Simulation summary

Zr5Ru (P4/mmm, No. 123) by PET-OMAD-S (machine-learned potential) -> E_form -0.19 eV/atom
NbIr5Ga4 (P4/mmm), (110) surface, 8.3 Å film by HSE06 hybrid DFT (remark: doubtful: it includes the strain energy of another functional's geometry) -> surface formation energy 2.08 J/m²
SrPt2Zn3 (P6/mmm), Zr substituting for Sr, 1 in 6 by PET-OMat-S (machine-learned potential) -> energy of substitution 0.62 eV
AlSeI (C2/m, No. 12), substitutional Te impurity at the I site (TeI), 1 out of 12 by r2SCAN+D3(BJ) -> lattice parameter a 15.00 angstrom, unit-cell parameter b 3.887 angstrom, length of lattice vector c 7.151 angstrom, mean shortest interatomic distance from the doping site 2.520 angstrom, lattice volume change on a per-atom basis -0.185 %
Bi2Ge3O9 (P63/m, No. 176) by TASK -> calculated widest gap in the density of states around EF 4.751 eV, calculated HOMO-LUMO energy gap ΔEHL 4.751 eV
Pt2AgSn4 (R-3m), neutral O interstitial, 28-atom cell, from the pure elements by SevenNet-0 (machine-learned potential) (remark: doubtful) -> formation energy -0.94 eV
Y4ZnSe3 (I4/mmm), Cl substituting for Se (site 1 of 2), 1 in 12 by HISS -> density of states within about 0.4 eV of the Fermi energy 0.319 states/eV per atom
WNiSi, (001) film, about 10 Å thick, orientation given in the ordered crystal's axes, with cobalt in place of the outermost tungsten by HSEsol (remark: doubtful) -> WF 4.77 eV
Sr3PbO4 (Pm-3m) by SevenNet-0 (machine-learned potential) -> Voigt–Reuss–Hill shear modulus 38.23 GPa, modulus of elasticity (Hill average) 97.80 GPa, Γ-point frequency of the computational cell's topmost phonon branch 243.6 1/cm, Poisson's ratio (Hill) 0.279, longitudinal wave velocity of the polycrystalline aggregate 4.482 km s⁻¹, vt (polycrystal) 2.481 km s⁻¹
Tl2MnSnCl6 (R-3, No. 148) by HSE06 hybrid DFT (remark: not the ground state) -> maximum atom-resolved spin moment 4.618 Bohr magnetons
Sc3Ru2Ni (P4/mmm), Fe substituting for Ni, 1 in 4 by HISS -> density of states within about 0.4 eV of the Fermi energy 0.364 states/eV per atom, spin polarization near EF -3.52 %, M_tot per cell 2.326 Bohr magnetons, maximum atom-resolved spin moment 3.134 Bohr magnetons
VPd3, (111) film, thickness ≈ 11 Å, Pt substituted for the outermost Pd by optB88-vdW -> net spin moment 0.23 μB per atom